DFT results

We ran r²SCAN on P15 Tb16 W1 (Im-3m) and found that its density is 7.11 g cm⁻³, its decomposition energy ΔE_d (compound minus competing phases) is 168 meV atom⁻¹ and its D(E_F) is 0.14 per eV per atom.